Simulation summary

Task: estimate the r2SCAN on r2SCAN+rVV10 geometries result for an O atom (bonded to C, and to Hf of the surface) of intact adsorbed acetone on bare monoclinic HfO2(-111) (coverage 0.76 per nm²) (remark: a bond of the surface opens).
Answer: Bader charge of O (ground state) -1.24 e, Bader charge of O (with the core hole, counting its charge) -0.72 e and adsorbate's gain of Bader electrons with the core hole (which overstates the charge transfer) 0.34

Q: What does r²SCAN give for an O atom (bonded to 2 Al at 1.66 to 1.70 Å with an angle of 145°; 4.0 Å into the amorphous Al2O3 from the electrode's outer plane) in a stack of amorphous Al2O3 between Pt(111) electrodes (remark: one small model of the interface)?
A: The Bader charge of O (ground state) is -1.70 e and the gain of electrons on the atom with a core hole (in the bands within about 1 eV of the Fermi level) is 0.00.

Q: What does r2SCAN on r2SCAN+rVV10 geometries give for an O atom (in C4H10GaO3; bonded to H and O; donating an H bond to O) of the adsorbed product of the step O-GaEt2* + O3 → O-GaEt(CH2CH2-OOOH)* (earlier: GaEt3 binds at O-H and loses Et as C2H6) on α-cristobalite SiO2(101) with 4.9 single silanols per nm² (coverage 0.61 per nm²) (remark: the product may have lower forms; less sure, as electrons probably drifted into a level that the hole pulls down)?
A: The Bader charge of O (with the core hole, counting its charge) is -0.38 e and the adsorbate's gain of Bader electrons with the core hole (which overstates the charge transfer) is 0.08.

Q: What does r2SCAN on r2SCAN+rVV10 geometries give for an O atom (in C5H7O2; bonded to C; accepting 2 H bonds from O) of reacted acetylacetone (enol) (split into C5H7O2 (on Zr) and H (on O)) on hydroxylated m-ZrO2(001) at a bridging OH coverage of 7.5 nm⁻² (θ = 0.93 nm⁻²) (remark: other products may be lower)?
A: The Bader charge of O (ground state) is -1.24 e, the Bader charge of O (with the core hole, counting its charge) is -0.73 e and the adsorbate's gain of Bader electrons with the core hole (which overstates the charge transfer) is 0.15.

Task: estimate the r²SCAN result for the Zr_Sc–Zr_Sc complex in bixbyite Sc2O3 (charge -2, on the Sc site with 6 O at 2.08 to 2.16 Å, atom: O with 2 Sc at 2.01 to 2.15 Å and 2 Zr at 2.04 to 2.14 Å, 2.0 Å from the defect).
Answer: Bader charge of O (ground state) -1.39 e and change in the Bader charge of O (from the perfect crystal) -0.01 e

Task: estimate the r²SCAN result for the Y_Hf–F_O complex in ordered Hf0.5Zr0.5O2 (space group Pc) (0 charge state, polar o-phase, Hf and Zr ordered on alternate (001) planes, O site with O–Hf = 2.04–2.13 Å (×2) and O–Zr = 2.17 Å (×1)).
Answer: Bader charge of O (one atom 2.3 Å from the defect's centre) -1.33 e, Bader charge of O (one atom 2.4 Å from the defect's centre) -1.35 e, Bader charge of O (one atom 2.5 Å from the defect's centre) -1.33 e, Bader charge of O (mean over 2 atoms 2.8 Å from the defect's centre) -1.35 e, Bader charge of O (one atom 3.0 Å from the defect's centre) -1.36 e and Bader charge of Zr (one atom 3.0 Å from the defect's centre) 2.67 e

Task: estimate the r2SCAN on r2SCAN+rVV10 geometries result for an O atom (bonded to H and C, and to Zn of the surface; donating an H bond to F) of intact adsorbed iPrOH on fluorinated w-ZnO(10-10), 11.9 F nm⁻² (θ = 0.75 nm⁻²) (remark: the surface is metastable, as it has a lower form; a bond of the surface opens).
Answer: Bader charge of O (ground state) -1.21 e, Bader charge of O (with the core hole, counting its charge) -0.75 e and adsorbate's gain of Bader electrons with the core hole (which overstates the charge transfer) 0.18

Q: What does r2SCAN on r2SCAN+rVV10 geometries give for a surface O atom (bonded to H and Al, and to Ta of the adsorbate; level with the adsorbate-free surface's top heavy atom) beside intact adsorbed Ta(NtBu)(NEt2)3 on a-Al2O3 (7.2 OH/nm²) (θ = 0.45 nm⁻²) (remark: one small patch, and a learned potential made the glass; the surface is metastable, as it has a lower form; at best metastable, as a reacted form is lower)?
A: The Bader charge of O (ground state) is -1.42 e and the Bader charge of O (with the core hole, counting its charge) is -0.95 e.

Q: What does r2SCAN on r2SCAN+rVV10 geometries give for an O atom (in C2F3O2; bonded to C; accepting an H bond from O) of the adsorbed product of the step OH* + CF3COOH → O2CCF3* + H2O on hydroxylated SnO2(110) surface of rutile carrying 4.7 terminal plus 4.7 bridging OH per nm² (θ = 0.78 nm⁻²) (remark: the product may have lower forms)?
A: The Bader charge of O (ground state) is -1.19 e, the Bader charge of O (with the core hole, counting its charge) is -0.68 e and the adsorbate's gain of Bader electrons with the core hole (which overstates the charge transfer) is 0.21.

Q: What does r2SCAN on r2SCAN+rVV10 geometries give for an O atom (in C7H12HfNO; bonded to H and Hf, and to La of the surface; accepting an H bond from O) of the adsorbed product of the step O-Hf(C5H5)(NMe2)2* + H2O → O-Hf(C5H5)(NMe2)(OH)* + HNMe2 (earlier: HfCp(NMe2)3 binds at O-H and loses NMe2 as HNMe2) on hydroxylated (0001) surface of hexagonal La2O3 with 10.0 OH groups per nm² (θ = 0.83 nm⁻²) (remark: one of several forms of this termination; the surface is metastable, as it has a lower form; the product may have lower forms; a little less sure, as it converged slowly)?
A: The Bader charge of O (with the core hole, counting its charge) is -0.81 e and the adsorbate's gain of Bader electrons with the core hole (which overstates the charge transfer) is 0.19.

Task: estimate the r2SCAN on r2SCAN+rVV10 geometries result for a surface O atom (bonded to 3 Ir, and to Si of the adsorbate; 0.3 Å above the adsorbate-free surface's top heavy atom) beside intact adsorbed SiBr4 on O-covered Ir(111) (0.25 ML, fcc sites, 2×2) (θ = 0.98 nm⁻²) (remark: at best metastable, as a reacted form is lower).
Answer: Bader charge of O (ground state) -1.20 e and Bader charge of O (with the core hole, counting its charge) -0.85 e

Task: estimate the r2SCAN on r2SCAN+rVV10 geometries result for an O atom (bonded to C and Si, and to Ta of the surface; O-C 1.43 Å, O-Si 1.84 Å, O-surface Ta 2.21 Å; one of 2 alike) of intact adsorbed Si(OEt)4 on uncovered, distorted (100) face of TaN in its cubic phase (θ = 0.65 nm⁻²) (remark: the thin slab distorts; the surface is metastable, as it has a lower form; the hole is probably overscreened in this small cell).
Answer: Bader charge of O (with the core hole, counting its charge) -0.81 e and adsorbate's gain of Bader electrons with the core hole (which overstates the charge transfer) 0.42

Task: estimate the r²SCAN result for P on Si's site next to Y on Hf's site in HfSiO4 (space group I41/amd) (charge -2).
Answer: Bader charge of O (one atom 0.5 Å from the defect's centre) -1.48 e, Bader charge of O (one atom 2.2 Å from the defect's centre) -1.47 e, Bader charge of O (one atom 2.4 Å from the defect's centre) -1.45 e, Bader charge of O (one atom 2.7 Å from the defect's centre, the lower in value of 2 sorts there) -1.51 e, Bader charge of O (one atom 2.7 Å from the defect's centre, the higher in value of 2 sorts there) -1.20 e and Bader charge of O (mean over 2 atoms 3.0 Å from the defect's centre, the lower in value of 2 sorts there) -1.50 e

Task: estimate the r²SCAN result for O on N's site next to Zr on Al's site in wurtzite AlN (space group P63mc) (charge -2, atom: O with 3 Al at 1.79 to 1.98 Å, 1 Zr at 2.10 Å and 1 N at 2.30 Å, part of the defect).
Answer: Bader charge of O (ground state) -1.69 e

Task: estimate the r²SCAN result for the V_Ge–P_Ge complex in hexagonal GeO2 (charge -1, atom: O with 1 P at 1.47 Å, 1.5 Å from the defect).
Answer: Bader charge of O (ground state) -1.48 e and change in the Bader charge of O (from the perfect crystal) -0.22 e

Q: What does r2SCAN on r2SCAN+rVV10 geometries give for an O atom (in C6H5CoO; bonded to C) of the adsorbed product of the step CoCp(CO)2 → Co(C5H5)(CO)* + CO* on Pd(111) (clean surface) (θ = 0.95 nm⁻²) (remark: may be in another magnetic state; the product may have lower forms)?
A: The Bader charge of O (ground state) is -1.15 e, the Bader charge of O (with the core hole, counting its charge) is -0.75 e and the adsorbate's gain of Bader electrons with the core hole (which overstates the charge transfer) is 0.86.

Q: What does r2SCAN on r2SCAN+rVV10 geometries give for a surface O atom (bonded to H and Ge, and to In of the adsorbate; 1.1 Å below the adsorbate-free surface's top heavy atom) beside reacted InMe3 (split into C2H6In (on O) and CH3 (on Ge)) on Ge(100)-(2×1) with every dimer capped by one OH and one H, the OH groups aligned on one side of the row (θ = 0.78 nm⁻²) (remark: other products may be lower)?
A: The Bader charge of O (ground state) is -1.29 e and the Bader charge of O (with the core hole, counting its charge) is -0.84 e.

Q: What does r2SCAN on r2SCAN+rVV10 geometries give for an O atom (bonded to C) of intact adsorbed CO2 on bare Si0.5Ge0.5(100) slab with surface dimers buckled in a p(2 × 2) pattern (θ = 0.82 nm⁻²) (remark: one random arrangement of the alloy; less sure, as electrons probably drifted into a level that the hole pulls down)?
A: The Bader charge of O (with the core hole, counting its charge) is -0.67 e and the adsorbate's gain of Bader electrons with the core hole (which overstates the charge transfer) is 0.52.

Task: estimate the r²SCAN result for Na on Mg's site next to interstitial H in MgO (space group Fm-3m) (charge 0).
Answer: Bader charge of O (one atom 2.9 Å from the defect's centre) -1.65 e, Bader charge of O (one atom 3.0 Å from the defect's centre) -1.67 e, Bader charge of Mg (mean over 3 atoms 3.6 Å from the defect's centre) 1.67 e and Bader charge of Mg (one atom 4.9 Å from the defect's centre) 1.67 e

Task: estimate the r²SCAN result for the Si_Y–Hf_Y complex in cubic Y2O3 (space group Ia-3) (q = 0, 6-fold coordinated Y site, host Y–O bond lengths 2.25–2.33 Å).
Answer: Bader charge of O (one atom 2.0 Å from the defect's centre) -1.39 e, Bader charge of O (mean over 2 atoms 2.1 Å from the defect's centre) -1.59 e, Bader charge of O (one atom 2.2 Å from the defect's centre) -1.38 e, Bader charge of O (one atom 2.6 Å from the defect's centre) -1.59 e, Bader charge of O (one atom 3.0 Å from the defect's centre) -1.42 e and Bader charge of Y (one atom 3.1 Å from the defect's centre) 2.22 e

Q: What does r2SCAN on r2SCAN+rVV10 geometries give for a surface O atom (bonded to Ga, and to Zr of the adsorbate; 0.4 Å below the adsorbate-free surface's top heavy atom) beside the adsorbed product of the step O-H* + O-Zr(NEtMe)3* → (O)2Zr(NEtMe)2* + HNEtMe (earlier: Zr(NEtMe)4 binds at O-H and loses NEtMe as HNEtMe) on a-InGaZnO4 (6.9 OH/nm²) (θ = 0.86 nm⁻²) (remark: one small patch, and a learned potential made the glass; the surface is metastable, as it has a lower form; the product may have lower forms)?
A: The Bader charge of O (ground state) is -1.27 e and the Bader charge of O (with the core hole, counting its charge) is -0.76 e.

Q: What does r2SCAN on r2SCAN+rVV10 geometries give for an O atom (in CO; bonded to C; one of 2 alike) of the adsorbed product of the step W(CO)5* → W(CO)4* + CO* (earlier: W(CO)6 dissociates at its bond to CO) on bare Co(0001) (coverage 1.19 per nm²) (remark: the product may have lower forms)?
A: The Bader charge of O (ground state) is -1.08 e, the Bader charge of O (with the core hole, counting its charge) is -0.72 e, the adsorbate's gain of Bader electrons with the core hole (which overstates the charge transfer) is 0.97 and the range of the initial-state O 1s shifts over the like atoms (highest less lowest) is 0.15 eV.

Task: estimate the r2SCAN on r2SCAN+rVV10 geometries result for an O atom (bonded to N of the surface) of reacted O3 (split into OH (with H from the slab, on Si), O (on Si) and O (on N)) on β-Si3N4(0001) with 6.0 Si-H and 6.0 NH per nm² (coverage 0.67 per nm²) (remark: other products may be lower).
Answer: Bader charge of O (ground state) -0.33 e

Task: estimate the r2SCAN on r2SCAN+rVV10 geometries result for a surface O atom (bonded to H and 2 Ti; 0.8 Å below the adsorbate-free surface's top heavy atom) beside intact adsorbed BuPO3H2 on hydroxylated anatase TiO2(001) surface (4.7 terminal OH/nm²) (θ = 0.78 nm⁻²) (remark: the real surface's full reconstruction is left out).
Answer: Bader charge of O (ground state) -1.26 e and Bader charge of O (with the core hole, counting its charge) -0.81 e

Task: estimate the r2SCAN on r2SCAN+rVV10 geometries result for an O atom (in OH; bonded to H, and to Ga of the surface) of the adsorbed product of the step H2O → OH* + H* (H2O dissociates at a bond to H) on pristine GaAs (110) facet (θ = 0.74 nm⁻²) (remark: the product may have lower forms).
Answer: Bader charge of O (ground state) -1.23 e, Bader charge of O (with the core hole, counting its charge) -0.81 e and adsorbate's gain of Bader electrons with the core hole (which overstates the charge transfer) 0.34

Q: What does r²SCAN give for an O atom (bonded to 2 Si at 1.63 Å and 1 La at 2.71 Å; bonded to the added La; 4.5 Å into the amorphous SiO2 from the electrode's outer plane) at La on Si's site (3.0 Å into the amorphous SiO2 from the electrode's outer plane) in a stack of W(110)/a-SiO2/W(110) stack with 1.8 extra O atoms per nm² (remark: one small model of the interface; the stack has a lower, rebuilt form; includes a wider rearrangement of the stack; atoms move off their sites)?
A: The Bader charge of O (ground state) is -1.69 e and the gain of electrons on the atom with a core hole (in the bands within about 1 eV of the Fermi level) is 0.00.

Task: estimate the r²SCAN result for the H_i–V_Si complex in ZrSiO4 (space group I41/amd) (q = -3).
Answer: Bader charge of O (one atom 1.3 Å from the defect's centre) -1.33 e, Bader charge of O (one atom 1.8 Å from the defect's centre) -1.20 e, Bader charge of O (one atom 1.9 Å from the defect's centre) -1.19 e, Bader charge of O (one atom 2.0 Å from the defect's centre) -1.17 e, Bader charge of Zr (one atom 2.7 Å from the defect's centre) 2.73 e and Bader charge of Zr (one atom 2.9 Å from the defect's centre) 2.72 e

Task: estimate the r2SCAN on r2SCAN+rVV10 geometries result for a surface O atom (bonded to 3 In, and to Ta of the adsorbate; 0.5 Å below the adsorbate-free surface's top heavy atom) beside reacted TaCl5 (split into Cl4Ta (on In and O) and Cl (on In)) on clean bixbyite In2O3(111) surface (θ = 0.56 nm⁻²) (remark: other products may be lower).
Answer: Bader charge of O (ground state) -1.28 e and Bader charge of O (with the core hole, counting its charge) -0.81 e

Q: What does r2SCAN on r2SCAN+rVV10 geometries give for a surface O atom (bonded to 2 Ga, and to Al of the adsorbate; 0.4 Å above the adsorbate-free surface's top heavy atom) beside reacted AlMe3 (split into C2H6Al (on Ga and O) and CH3 (on Ga)) on bare β-Ga2O3(010) (coverage 0.73 per nm²) (remark: the surface is metastable, as it has a lower form; other products may be lower)?
A: The Bader charge of O (ground state) is -1.41 e and the Bader charge of O (with the core hole, counting its charge) is -0.85 e.

Task: estimate the r2SCAN on r2SCAN+rVV10 geometries result for an O atom (in C11H10Co2O5; bonded to C; O-C 1.14 Å) of the adsorbed product of the step CCTBA → CO* + C11H10Co2O5* (CCTBA dissociates at its Co-C bond) on bare Cu(111) (coverage 1.14 per nm²) (remark: the product may have lower forms; a charge-transfer final state, so the main line may lie higher).
Answer: Bader charge of O (with the core hole, counting its charge) -0.71 e and adsorbate's gain of Bader electrons with the core hole (which overstates the charge transfer) 0.91

Q: What does r²SCAN give for an O atom (bonded to 1 Ta at 1.99 Å and 2 Hf at 2.11 to 2.34 Å; 2.6 Å from the defect's centre; 1.9 Å into the amorphous HfO2 from the electrode's outer plane) at O on N's site (0.9 Å outside the electrode's outer plane) in a stack of amorphous HfO2 sandwiched between TaN(001) electrodes with 4.8 additional O atoms/nm² (remark: one small model of the interface; the stack has a lower, rebuilt form)?
A: The Bader charge of O (ground state) is -1.32 e and the gain of electrons on the atom with a core hole (in the bands within about 1 eV of the Fermi level) is -0.01.